Simulation summary

crystal & symmetry & theory & formation energy referenced to the R$\bar{3}$ phases of La$_3$YO$_6$ and La$_3$LuO$_6$ [meV/atom] \\
\hline
rhombohedral LuYLa$_6$O$_{12}$ & #148 & GGA-PBE & 4.773 \\